Simulation summary

| compound | system | functional | remark | result |
|---|---|---|---|---|
| α-cristobalite SiO2(101) with 4.9 single silanols per nm² | band of the antisymmetric C-H stretch of CH3 bonded to N (the highest in wavenumber of 3 such; one mode per cell) at the reacting site after the step O-H* + Mo(NtBu)2(NMe2)2 → O-Mo(NtBu)2(NMe2)* + HNMe2, 1.6 nm² cell | PBEsol | such values missed their lab check in r2SCAN+rVV10; the product may have lower forms | harmonic wavenumber 3054 cm-1 |
| β-Si3N4(0001) with 6.0 NH2 and 6.0 NH per nm² | band of the symmetric N-C stretch of CH3 bonded to N (mixed with the rock of CH3 bonded to N; 3 modes per cell) at the reacting site after the step N-H* + Hf(NMe2)4 → N-Hf(NMe2)3* + HNMe2, 1.5 nm² cell | r2SCAN+rVV10 | such values missed their lab check in r2SCAN+rVV10; the product may have lower forms | harmonic wavenumber (intensity-weighted mean) 971 cm-1; harmonic wavenumber with D in place of H 834 cm-1 |
| Si | substitutional Al paired with interstitial C (Al_Si–C_i), charge -1, Cs symmetry, local vibrational mode: the 3rd highest of 3, mostly of atoms other than the defect's C | PBEsol at r2SCAN's lattice | - | harmonic wavenumber (64-site cell, one k-point) 526 cm-1 |
| HfO2(-111) (monoclinic, hydroxylated, terminal OH 2.3/nm², bridging OH 2.3/nm²) | band of the C-C stretch of CH3 bonded to C (mixed with the skeletal bend at Zn bonded to C and two O; one mode per cell) at the reacting site after the step O-H* + ZnEt2 → O-ZnEt* + C2H6, 1.3 nm² supercell | PBEsol | such values missed their lab check in r2SCAN+rVV10; the product may have lower forms | harmonic wavenumber 1001 cm-1 |